Calculated properties

We ran DFT-PBEsol on LiCuSb in F-43m, No. 216 and found that its crystallographic density D$_{x}$ is 6.01 g/cm3 and its N(E$_{F}$) is 0.37 per eV per atom.
When PbTe$_{2}$F$_{10}$ in P-4m2, No. 115 is calculated with r2SCAN+rVV10, the crystallographic density D$_{x}$ is 5.30 g/cm3, the E$_{hull}$ (compound itself excluded from the hull) is 32 meV/atom and the crystal binding energy relative to isolated atoms is 3.64 eV atom⁻¹.
When KY(CO$_{3}$)F$_{2}$ in Pm, No. 6 is calculated with BEEF-vdW, the crystallographic density D$_{x}$ is 2.86 g/cm3.
When ScTaRu$_{2}$ in Fm-3m, No. 225 is calculated with DFT-PBEsol, the crystallographic density D$_{x}$ is 11.44 g/cm3 and the N(E$_{F}$) is 0.11 per eV per atom.
When Re$_{3}$B$_{2}$ in P-3m1, No. 164 is calculated with r2SCAN+rVV10, the crystallographic density D$_{x}$ is 17.03 g/cm3, the E$_{hull}$ (compound itself excluded from the hull) is 125 meV/atom, the crystal binding energy relative to isolated atoms is 7.51 eV atom⁻¹ and the N(E$_{F}$) is 0.44 per eV per atom.
We ran DFT-PBEsol on Ti2Pd3Pt3 in P63/mmc and found that its crystallographic density D$_{x}$ is 14.19 g/cm3 and its N(E$_{F}$) is 0.18 per eV per atom.
When CuIn$_{2}$ in Cmce, No. 64 is calculated with DFT-r2SCAN, the crystallographic density D$_{x}$ is 8.02 g/cm3, the E$_{hull}$ (compound itself excluded from the hull) is 22 meV/atom, the crystal binding energy relative to isolated atoms is 2.95 eV atom⁻¹ and the N(E$_{F}$) is 0.32 per eV per atom.
We ran DFT-r2SCAN on NaIn(SeO$_{3}$)$_{2}$ in Pnma, No. 62 and found that its crystallographic density D$_{x}$ is 4.47 g/cm3, its E$_{hull}$ (compound itself excluded from the hull) is -37 meV/atom and its crystal binding energy relative to isolated atoms is 3.90 eV atom⁻¹.
When Cs4Ni6Sb3As3 in P-6m2 is calculated with r2SCAN+rVV10, the crystallographic density D$_{x}$ is 5.76 g/cm3, the E$_{hull}$ (compound itself excluded from the hull) is 77 meV/atom, the crystal binding energy relative to isolated atoms is 3.48 eV atom⁻¹ and the N(E$_{F}$) is 0.54 per eV per atom.
We ran DFT-r2SCAN on Zr$_{6}$FeBi$_{2}$ in P-62m, No. 189 and found that its crystallographic density D$_{x}$ is 8.44 g/cm3, its E$_{hull}$ (compound itself excluded from the hull) is -18 meV/atom, its crystal binding energy relative to isolated atoms is 5.16 eV atom⁻¹ and its N(E$_{F}$) is 0.63 per eV per atom.
We ran r2SCAN+rVV10 on LuAlO$_{3}$ in Pnma, No. 62 and found that its crystallographic density D$_{x}$ is 8.43 g/cm3, its E$_{hull}$ (compound itself excluded from the hull) is -8 meV/atom and its crystal binding energy relative to isolated atoms is 7.06 eV atom⁻¹. Experiment gives LuAlO3 (Pnma) a density of 8.34 g/cm³ (perovskite, single crystal).
When KH$_{2}$AsO$_{4}$ in Fdd2, No. 43 is calculated with DFT-r2SCAN, the crystallographic density D$_{x}$ is 2.86 g/cm3, the E$_{hull}$ (compound itself excluded from the hull) is -30 meV/atom and the crystal binding energy relative to isolated atoms is 3.94 eV atom⁻¹. In experiments on KH2AsO4 (I-42d), the density is 2.9 g/cm³.
We ran DFT-r2SCAN on HoAgCdZn in F-43m, No. 216 and found that its crystallographic density D$_{x}$ is 9.47 g/cm3 and its N(E$_{F}$) is 0.362 per eV per atom.
When AcGaO$_{3}$ in R-3c, No. 167 is calculated with DFT-r2SCAN, the crystallographic density D$_{x}$ is 9.30 g/cm3, the E$_{hull}$ (compound itself excluded from the hull) is -46 meV/atom and the crystal binding energy relative to isolated atoms is 5.94 eV atom⁻¹.
We ran DFT-r2SCAN on SrCaCu$_{4}$O$_{4}$ in I-4m2, No. 119 and found that its crystallographic density D$_{x}$ is 5.34 g/cm3, its E$_{hull}$ (compound itself excluded from the hull) is 56 meV/atom and its crystal binding energy relative to isolated atoms is 4.61 eV atom⁻¹.
We ran r2SCAN+rVV10 on TlSH in P2$_{1}$/m, No. 11 and found that its crystallographic density D$_{x}$ is 6.39 g/cm3, its E$_{hull}$ (compound itself excluded from the hull) is 10 meV/atom and its crystal binding energy relative to isolated atoms is 2.88 eV atom⁻¹.
We ran DFT-PBEsol on NbCrP in Pnma, No. 62 and found that its crystallographic density D$_{x}$ is 7.37 g/cm3 and its N(E$_{F}$) is 0.91 per eV per atom.
We ran DFT-r2SCAN on Cu$_{2}$Au in Pnma, No. 62 and found that its crystallographic density D$_{x}$ is 13.21 g/cm3, its E$_{hull}$ (compound itself excluded from the hull) is 8 meV/atom, its crystal binding energy relative to isolated atoms is 3.78 eV atom⁻¹ and its N(E$_{F}$) is 0.30 per eV per atom.
We ran r2SCAN+rVV10 on beta-Ag$_{3}$VO$_{4}$ and found that its crystallographic density D$_{x}$ is 6.11 g/cm3, its E$_{hull}$ (compound itself excluded from the hull) is 46 meV/atom and its crystal binding energy relative to isolated atoms is 4.46 eV atom⁻¹.
When Y$_{3}$Pt in Pnma, No. 62 is calculated with DFT-r2SCAN, the crystallographic density D$_{x}$ is 6.84 g/cm3, the E$_{hull}$ (compound itself excluded from the hull) is -7 meV/atom, the crystal binding energy relative to isolated atoms is 5.27 eV atom⁻¹ and the N(E$_{F}$) is 0.97 per eV per atom.
When Pt$_{3}$V$_{2}$S$_{8}$ in Pbam, No. 55 is calculated with DFT-r2SCAN, the crystallographic density D$_{x}$ is 6.26 g/cm3 and the crystal binding energy relative to isolated atoms is 4.57 eV atom⁻¹.
We ran r2SCAN+rVV10 on CaPb2Cl6 in Immm and found that its crystallographic density D$_{x}$ is 4.57 g/cm3, its E$_{hull}$ (compound itself excluded from the hull) is 39 meV/atom and its crystal binding energy relative to isolated atoms is 3.68 eV atom⁻¹.
We ran DFT (LDA) on RbAuZn$_{2}$ in R-3m, No. 166 and found that its crystallographic density D$_{x}$ is 6.78 g/cm3 and its N(E$_{F}$) is 0.30 per eV per atom.
We ran r2SCAN+rVV10 on Hg$_{5}$O in R-3m, No. 166 and found that its crystallographic density D$_{x}$ is 12.98 g/cm3, its E$_{hull}$ (compound itself excluded from the hull) is 86 meV/atom, its crystal binding energy relative to isolated atoms is 1.16 eV atom⁻¹ and its N(E$_{F}$) is 0.29 per eV per atom.